According to r2SCAN+rVV10, monolayer WS2 on Hf(0001) (remark: the sheet didn't stay whole) has an energy per unit area to separate the interface into unrelaxed slabs of 2.66 J/m2, an interface distance d of 1.80 Å, a work function Φ of the contact of 4.57 eV and an E_vac(with sheet) − E_vac(without sheet) of -0.0144 eV.
At the r2SCAN+rVV10 level, P-4m2 InGaAs2(100) [zincblende (110)] on Pa-3 MgTe2(110) shows a work of separation W_sep of 0.740 J/m2, a smallest cross-interface atomic separation of 2.64 Å and an interfacial dipole energy of -0.163 eV.
According to r2SCAN+rVV10, P42/mnm MnF2(100) on a Fd-3m C(100) substrate has a work of separation W_sep of 0.784 J/m2, a smallest cross-interface atomic separation of 2.17 Å and an interfacial dipole energy of 0.815 eV.
At the HSE06 + spin-orbit coupling level, the Ge/Ge0.5625Si0.4375 heterojunction on a (110) Ge substrate shows a conduction band lineup (Ge0.5625Si0.4375 measured from Ge) of -0.103 eV, a valence band lineup (Ge measured from Ge0.5625Si0.4375) of 0.282 eV, a computed Eg(Ge) of 0.716 eV and a computed Eg(Si0.4375Ge0.5625) of 0.894 eV.
At the r2SCAN+rVV10 with HSE06 band edges level, Pnma SrZnO2(100) on C2/m Gd3BiO3(001) (remark: 4f levels left out) shows a valence band lineup (SrZnO2 measured from Gd3BiO3) of -3.79 eV and a conduction band lineup (SrZnO2 measured from Gd3BiO3) of -0.552 eV.
According to r2SCAN, HfMoP (P-62m) has a volume of 16 Å³/atom.
According to r2SCAN+rVV10, Fm-3m Rb2PtCl6(111) on R3m Sb2TeSe2(0001) has a work of separation W_sep of 0.238 J/m2 and a smallest cross-interface atomic separation of 3.60 Å.
According to r2SCAN+rVV10 with HSE06 band edges, F-43m ZnSe(110) on Fm-3m MgSe(100) has a valence band lineup (ZnSe measured from MgSe) of 0.211 eV and a conduction band lineup (ZnSe measured from MgSe) of 0.0152 eV.
At the HSE06 + spin-orbit coupling level, the In0.75Ga0.25As0.5P0.5/In0.75Al0.25As0.375P0.625 heterojunction on a (001) InP substrate shows a conduction band lineup (In0.75Al0.25As0.375P0.625 measured from In0.75Ga0.25As0.5P0.5) of 0.334 eV, a valence band lineup (In0.75Ga0.25As0.5P0.5 measured from In0.75Al0.25As0.375P0.625) of 0.149 eV, a computed Eg(In0.75Ga0.25As0.5P0.5) of 0.960 eV and a computed Eg(In0.75Al0.25As0.375P0.625) of 1.44 eV.
At the r2SCAN+rVV10 level, P63/mmc Zr(10-10) on an I4/mcm Mo5Ge3(100) substrate shows a work of separation W_sep of 3.34 J/m2, a smallest cross-interface atomic separation of 2.46 Å and a junction contact potential of -0.392 eV.
According to r2SCAN, the a-SiO2/V3Ni interface (remark: a learned potential made the glass) has an eWF of 4.12 eV, a work function of the separated electrode of 4.12 eV and a work per unit area to separate the interface without relaxation of 1.76 J/m2.
According to r2SCAN, the Ga2AsP(110)/Mo3Si interface has an interface energy of 1.44 J/m2.
At the r2SCAN+rVV10 level, P63/mmc Nd(0001) on a P63/mmc Pm(0001) substrate shows a work of separation W_sep of 1.95 J/m2, a smallest cross-interface atomic separation of 3.56 Å and a junction contact potential of 0.0290 eV.
At the r2SCAN+rVV10 with HSE06 band edges level, the Fm-3m Au(111)/Cm B4C(010) contact (remark: this method failed a lab check: a barrier's change between two metals on one substrate) shows a ΦBn of 2.31 eV and a ΦBp of 1.48 eV.
According to r2SCAN+rVV10 with HSE06 band edges, a P42/mnm MgSb2O6(001)/C2/c BiVO4(11-1) stack has a valence band lineup (MgSb2O6 measured from BiVO4) of -0.742 eV and a conduction band lineup (MgSb2O6 measured from BiVO4) of -0.609 eV.
According to r2SCAN+rVV10, P6/mmm NdGa2(0001) on a P21 HfZrO4(001) [ferroelectric hafnia (100)] substrate has a smallest cross-interface atomic separation of 2.23 Å and an interfacial dipole energy of -0.359 eV.
According to r2SCAN+rVV10, Cr(110) on Al2O3(100) (β-gallia structure) (remark: this method failed a lab check: a work of adhesion's change between two substrates) has a work of separation W_sep of 0.800 J/m2, an interfacial work of adhesion (bounded above by 2γ of the metal) of 0.797 J/m2 and a Young contact angle θY of 138 degrees. Experiment gives Cr on Al2O3 a work of adhesion of 2.02 J/m² (single crystal, (0001) face, liquid metal).
According to r2SCAN+rVV10, Pnma PbCl2(001) on an I41/a CaZnF4(112) substrate has a work of separation W_sep of 0.472 J/m2, a smallest cross-interface atomic separation of 2.38 Å and an interfacial dipole energy of -0.0543 eV.
At the r2SCAN+rVV10 level, F-43m TiNiSn(110) on a F-43m AlSb(100) substrate, coincidence cell 2 shows a work of separation W_sep of 1.93 J/m2, a smallest cross-interface atomic separation of 2.31 Å and an interfacial dipole energy of -0.338 eV.
According to r2SCAN+rVV10 with HSE06 band edges, GeI2 on WTeSe has a conduction band lineup (GeI2 measured from WTeSe) of 0.300 eV.
According to r2SCAN+rVV10, C2/m Ni3Sn4(100) on P4/mbm Ta3B2(100) has a work of separation W_sep of 3.82 J/m2, a smallest cross-interface atomic separation of 1.97 Å and a junction contact potential of 0.946 eV.
At the r2SCAN+rVV10 level, Fm-3m LaSb(100) on Fm-3m TiC(100) shows a work of separation W_sep of 1.11 J/m2, a smallest cross-interface atomic separation of 2.25 Å and a junction contact potential of -0.695 eV.
At the r2SCAN+rVV10 with HSE06 band edges level, a P21/c Sr2B2O5(101)/Cmcm Ta3N5(001) stack shows a valence band lineup (Sr2B2O5 measured from Ta3N5) of -2.34 eV and a conduction band lineup (Sr2B2O5 measured from Ta3N5) of 1.59 eV.
At the PBEsol level, CrGe2 (I4/mmm) shows a modulus of rigidity of 128 GPa and a Young's modulus of 305 GPa.